InTi3N2 [P63/mmc], double counting: following, bands: r2scan, kelvin: 600, wavelength: 5000
functional: r2SCAN+DMFT at 600 K with no U on the anions, paramagnetic, from the conductivity under 0.5 eV
DMFT plasma frequency from the optical conductivity below 0.5 eV: 3.75 eV

Fe2AlB2 [Cmmm]
functional: r2SCAN+DMFT at 600 K with a fixed double counting, paramagnetic, from the conductivity under 0.5 eV
DMFT plasma frequency from the optical conductivity below 0.5 eV: 3.62 eV